DFT results

Ba2Ti5O9 (Pmm2) by r2SCAN+U => nearest neighbours (Ti–O) 1.87 Å, nearest neighbours (Ba–O) 2.82 Å
Cs2Pt3S4 (Fmmm, No. 69) by r2SCAN+rVV10 => nearest neighbours (Pt–S) 2.36 Å, nearest neighbours (Cs–S) 3.65 Å
Ag2GeHgS4 (Pc, No. 7) by r²SCAN => nearest neighbours (Ge–S) 2.22 Å, nearest neighbours (Ag–S) 2.51 Å, nearest neighbours (Hg–S) 2.54 Å
AlBa4O8Sb (Cmmm, No. 65) by r²SCAN => nearest neighbours (Al–O) 1.90 Å, nearest neighbours (Sb–O) 2.00 Å, nearest neighbours (Ba–O) 2.71 Å